{"formula": "orthorhombic ScGaAl₂N₄", "sg": "Pmm2", "case": "biaxially strained by +4.5% in the (001) plane", "xc": "DFT-PBEsol", "volume [Å³/atom]": 12}